Simulation summary

When a film of zircon-type HfSiO4(101) on stannite-type Ag2ZnSnS4(103) is calculated with r²SCAN+rVV10, the ideal work of separation (W_sep) is 1.22 J m-2, the smallest cross-interface atomic separation is 2.02 Å and the interface dipole (ID) is -0.87 eV.

When a film of cubic Co2MnGa(100) on orthorhombic CaSnO3(010) is calculated with r²SCAN+rVV10 (remark: this method failed a lab check: work of separation), the ideal work of separation (W_sep) is 2.47 J m-2.

We ran r²SCAN+rVV10 on a film of tetragonal InGaAs2(100) [zincblende (110)] on orthorhombic InBr(010) and found that its ideal work of separation (W_sep) is 0.41 J m-2, its smallest cross-interface atomic separation is 2.70 Å and its interface dipole (ID) is 0.61 eV.

When a film of rhombohedral MnTiO3(01-12) on hexagonal ZnO(11-20) is calculated with r²SCAN+rVV10, the ideal work of separation (W_sep) is 2.14 J m-2, the smallest cross-interface atomic separation is 1.96 Å and the interface dipole (ID) is -0.15 eV.

We ran r²SCAN+rVV10 on a film of cubic V3Sb(111) on rhombohedral MoB2(01-12) and found that its ideal work of separation (W_sep) is 5.00 J m-2, its smallest cross-interface atomic separation is 2.13 Å and its ΔΦ (V3Sb relative to MoB2) is -0.37 eV.

When P6/mmm ZrB2(0001) on R-3 NaBiO3(0001) is calculated with r²SCAN+rVV10 (remark: this method failed a lab check: work of separation), the ideal work of separation (W_sep) is 8.06 J m-2.

We ran r²SCAN+rVV10 on Pt(111) in contact with NiGe(111) (remark: this method failed its lab check) and found that its separation work is 3.71 J m-2 and its min(W_sep, 2γ_metal) is 3.71 J m-2.

When Pd(111) on IrO2(110) (rutile structure) is calculated with r²SCAN+rVV10, the separation work is 2.24 J m-2, the min(W_sep, 2γ_metal) is 2.24 J m-2, the wetting angle is 79 ° and the interface distance d_int is 1.62 Å.

We ran r²SCAN+rVV10 on Rh(001) in contact with Si-terminated La2SiO5(010) (remark: this method failed a lab check: a work of adhesion's change between two substrates) and found that its separation work is 1.13 J m-2, its min(W_sep, 2γ_metal) is 1.13 J m-2 and its wetting angle is 129 °.

When a film of monoclinic HfS3(001) on cubic SrO(100) is calculated with r²SCAN+rVV10, the ideal work of separation (W_sep) is 0.40 J m-2, the smallest cross-interface atomic separation is 3.34 Å and the interface dipole (ID) is 0.75 eV.

We ran r²SCAN+rVV10 on a film of cubic AlAs(111)A on InSe(0001) [P-6m2] and found that its ideal work of separation (W_sep) is 0.42 J m-2, its smallest cross-interface atomic separation is 2.83 Å and its interface dipole (ID) is 0.33 eV.

When a film of WC-type ZrTe(10-10) on cubic BeS(110) is calculated with r²SCAN+rVV10 (remark: this method failed a lab check: work of separation), the ideal work of separation (W_sep) is 0.22 J m-2.